When CuInAlGa₃O₈ (space group R3m) is calculated with BEEF-vdW, the calculated band gap is 0.0 eV.
We ran HISS on BaPdGe₃ (space group Fmm2) and found that its calculated band gap is 0.0 eV.